{"compound": "gaseous NbCl5(PH3)⁻", "system": "doublet, anion of: pentachloro(phosphine)niobium", "method": "ωB97X-D3(BJ)", "shortest Nb-Cl distance (center to ligand) [Å]": 2.352, "longest Nb-Cl distance (center to ligand) [Å]": 2.414, "Nb-P distance [Å]": 2.608, "smallest Cl-Nb-Cl angle [degrees]": 89, "largest Cl-Nb-Cl angle [degrees]": 174, "smallest Cl-Nb-P angle [degrees]": 74}
{"compound": "gaseous NbCl5", "method": "PBE0-D3(BJ)", "shortest Nb-Cl distance (centre to ligand) [Å]": 2.262, "longest Nb-Cl distance (centre to ligand) [Å]": 2.313, "intrinsic atomic orbital charge on the central Nb [e]": 1.28, "Bader charge on the central Nb [e]": 2.43}